Calculated properties

With HSE06 on r²SCAN+rVV10 geometries, we obtain for t-phase Hf₀.₂₅Zr₀.₇₅O₂ (P42/nmc) with 12.5% Ga (cation-site basis) and 3.12% compensating O vacancies (O-site basis) (stress-free, Zr₂₁Hf₇Ga₄O₆₂ SQS supercell, one configuration) (remark: not checked against measurements; the polar phase is strongly distorted; the tetragonal cell is distorted, and is tetragonal only on average) a highest filled level relative to the polar Pca21 phase's (aligned at the anions) of 0.00 eV and a lowest empty level relative to the polar Pca21 phase's (aligned at the anions) of -0.04 eV.
With HSE06 on r²SCAN+rVV10 geometries, we obtain for Ca-W co-doped Pbcn HfO₂ (3.12 cat.% Ca, 3.12 cat.% W) (stress-free, Hf₃₀CaWO₆₄ SQS supercell, one configuration) (remark: not checked against measurements) a highest filled level relative to the polar Pca21 phase's (aligned at the anions) of -0.36 eV and a lowest empty level relative to the polar Pca21 phase's (aligned at the anions) of 0.29 eV.
Calculations on HfO₂, antipolar o-phase (Pbca), La on 6.25% of cation sites, 1.56% of O sites vacant for charge compensation and another 3.12% of O sites vacant without compensation (stress-free, Hf₃₀La₂O₆₁ SQS supercell, one configuration) with HSE06 on r²SCAN+rVV10 geometries (remark: not checked against measurements) yield a highest filled level relative to the polar Pca21 phase's (aligned at the anions) of 0.15 eV and a lowest empty level relative to the polar Pca21 phase's (aligned at the anions) of 0.14 eV.
Calculations on antipolar orthorhombic (Pbca) Hf₀.₅Zr₀.₅O₂ doped with 6.25 cat.% Eu, charge-compensated by oxygen vacancies on 1.56% of the O sites (stress-free, Hf₁₅Zr₁₅Eu₂O₆₃ SQS supercell, one configuration) with HSE06 on r²SCAN+rVV10 geometries (remark: not checked against measurements; 4f levels left out) yield a highest filled level relative to the polar Pca21 phase's (aligned at the anions) of -0.08 eV and a lowest empty level relative to the polar Pca21 phase's (aligned at the anions) of 0.07 eV.
Calculations on (Si, Ce):ZrO₂, antipolar orthorhombic Pbca, Si/(all cations) = 6.25%, Ce/(all cations) = 6.25% (stress-free, Zr₂₈Si₂Ce₂O₆₄ SQS supercell, one configuration) with HSE06 on r²SCAN+rVV10 geometries (remark: not checked against measurements) yield a highest filled level relative to the polar Pca21 phase's (aligned at the anions) of 0.16 eV and a lowest empty level relative to the polar Pca21 phase's (aligned at the anions) of 0.04 eV.
With HSE06 on r²SCAN+rVV10 geometries, we obtain for t-phase Hf₀.₅Zr₀.₅O₂ (P42/nmc) with 6.25% Pr (cation-site basis) and 1.56% compensating O vacancies (O-site basis) (stress-free, Hf₁₅Zr₁₅Pr₂O₆₃ SQS supercell, one configuration) (remark: not checked against measurements; the tetragonal cell is distorted, and is tetragonal only on average; 4f levels left out) a highest filled level relative to the polar Pca21 phase's (aligned at the anions) of -0.08 eV and a lowest empty level relative to the polar Pca21 phase's (aligned at the anions) of 0.63 eV.
With HSE06 on r²SCAN+rVV10 geometries, we obtain for ZrO₂ with the monoclinic P21/c structure and dual cation substitution by Y (12.5%) and W (6.25%) (stress-free, Zr₂₆Y₄W₂O₆₄ SQS supercell, one configuration) (remark: not checked against measurements) a highest filled level relative to the polar Pca21 phase's (aligned at the anions) of 0.00 eV and a lowest empty level relative to the polar Pca21 phase's (aligned at the anions) of 0.07 eV.
With HSE06 on r²SCAN+rVV10 geometries, we obtain for monoclinic (P21/c) ZrO2 with Ba on 3.12% of the cation sites and Ta on 6.25% of the cation sites (stress-free, one quasi-random Zr29Ta2BaO64 cell) (remark: not checked against measurements) a highest filled level relative to the polar Pca21 phase's (aligned at the anions) of 0.04 eV and a lowest empty level relative to the polar Pca21 phase's (aligned at the anions) of -0.07 eV.